{"compound": "SnY2Si2", "space_group": "No. 127", "method": "DFT (r2SCAN)", "enthalpy of formation [eV/atom]": -0.70}
{"compound": "InAg2F6", "space_group": "No. 136", "method": "DFT (r2SCAN)", "d ln M/d ln V": 0.03, "bulk modulus (K) [GPa]": 78.7}